A neutral B interstitial defect in YSc₂Zn (#123) (calculated in a cell of 32 atoms) was studied in GGA-PBEsol, where its density of states within about 0.4 eV of the Fermi level equals 1.221 states/eV per atom. Ca₂Cu₄Zn₃Al (#115) was studied in HSE06 hybrid DFT (remark: doubtful: the cells may differ in a second way, such as a distortion that only some of them made, so their differences needn't come from the stated change), where its density of states within about 0.4 eV of the Fermi level equals 0.358 states/eV per atom. Ta₃Nb₄N₇ (#139) was studied in vdW-DF-cx, where its density of states within about 0.4 eV of the Fermi level equals 0.442 states/eV per atom. Within vdW-DF-C09, In₃AsSb₂ (#8) is found to have a density of states within about 0.4 eV of the Fermi level of 0.392 states/eV per atom. Pd substituting for Cu in AgCuNiSn (Ama2) (1 in 8) was studied in r2SCAN meta-GGA, where its density of states within about 0.4 eV of the Fermi level equals 0.415 states/eV per atom. Ta₂Nb₂Ru (#12) was studied in rVV10, where its density of states within about 0.4 eV of the Fermi level equals 0.637 states/eV per atom. A neutral B vacancy (10-fold site) in Mn₅B₃ (#69) (calculated in a cell of 32 atoms) was studied in r2SCAN+rVV10, where its density of states within about 0.4 eV of the Fermi level equals 0.506 states/eV per atom, its spin polarisation near the Fermi level equals 21.87 %, its net spin moment of the cell equals 35.37 μB and its largest spin moment on one atom equals 2.464 μB. A neutral Sn-on-Si antisite (site 4 of 5) in Sn2Si5C (Pm) (32-atom cell) was studied in r2SCAN+SOC, where its density of states within about 0.4 eV of the Fermi level equals 0.208 states/eV per atom. Within PBEsol+SOC, a neutral S vacancy (site 1 of 3) in Ce₃FeAlS₇ (#173) (calculated in a cell of 24 atoms) is found to have a density of states within about 0.4 eV of the Fermi level of 2.034 states/eV per atom, a net spin moment of the cell of 7.493 μB, a largest spin moment on one atom of 2.199 μB and a largest orbital moment on one atom, in size of 0.671 μB. BaSbAs₂ (#12) was studied in GGA-PBEsol, where its density of states within about 0.4 eV of the Fermi level equals 0.190 states/eV per atom. Within HSE06 hybrid DFT, Y2Co2Zn (P4/mbm) is found to have a density of states within about 0.4 eV of the Fermi level of 0.573 states/eV per atom. Within GGA-PBEsol, a neutral Si antisite on the Ge site (site 2 of 2) in Sn₅Ge₂Si₅ (#156) (calculated in a cell of 36 atoms) is found to have a density of states within about 0.4 eV of the Fermi level of 0.116 states/eV per atom.